{"formula": "InGaS2", "sg": "P-6m2", "xc": "MACE-MPA-0+D3(BJ) (machine-learned potential)", "formation enthalpy [eV per atom]": -0.65}
{"formula": "ScLuO3", "sg": "P-3m1", "xc": "GGA-PBE", "remark": "doubtful: it includes the strain energy of another functional's geometry", "formation enthalpy [eV per atom]": -3.37}